Calculated properties

MS1 gives the (100) surface of BaI4 (P-1) (23.0 Å film) (remark: doubtful: it includes the strain energy of another functional's geometry) a surface energy of 0.12 J/m2.
SevenNet-l3i5 (machine-learned potential) gives the (0001) surface of LaBiO3 (R-3) (9.9 Å film) a surface energy of 0.78 J/m2.
GGA-PBEsol gives the (11-20) surface of Hf6NO (R-3) (11.0 Å film) a work function of 3.41 eV.
HSE12s predicts that the (110) surface of Hf4MoPd3 (P4/mmm) (11.5 Å film) has a calculated band gap of 0.00 eV.
vdW-DF3-opt1 predicts that the orthorhombic MgZn2O3(100) surface (#31) (thickness t = 9.7 Å) has an ionization potential of 5.81 eV.
r²SCAN predicts that a Na atom occupying a Sr lattice site in double perovskite strontium aluminum niobate (dopant: Na, 7.14%) has a lattice constant a of 7.781 Å, a mean distance from the doped site to its 12 nearest neighbours of 2.781 Å and a change in volume per atom of -0.249 %.
r²SCAN gives a neutral missing Se atom (site 2 of 4) in monoclinic Mg4CdZnSe6 (#10) (vs. pure elements, 48 atoms/cell) a formation energy of 2.71 eV.
GGA-PBEsol predicts that the tetragonal LaPdNiSb2(100) surface (#129) (thickness t = 9.1 Å) has a surface energy of 0.97 J/m2.
GGA-PBEsol gives a film with its surfaces parallel to the (110) planes of Fe2Ge (thickness: approx. 11 Å) a lattice constant a of 4.307 Å, a lattice constant b of 7.743 Å, a mean distance to the nearest neighbour of 2.441 Å and a height between the outermost atoms of 9.124 Å.
LDA gives the orthorhombic Ca2GaSi(110) surface (#38) (thickness t = 8.9 Å) a density of states within about 0.2 eV of the Fermi level of 0.574 states/eV per atom.
r²SCAN predicts that a Si atom occupying an Al lattice site (next to 8 Al, 2 Nb, 1 Ta and 1 W) in orthorhombic TaNbWAl9 (#42) (on 1 of 27 sublattice sites) has a density of states within about 0.4 eV of the Fermi level of 0.329 states/eV per atom.
LDA predicts that the tetragonal ScCuOS(100) surface (#129) (thickness t = 12.6 Å) has an electron affinity of 3.31 eV.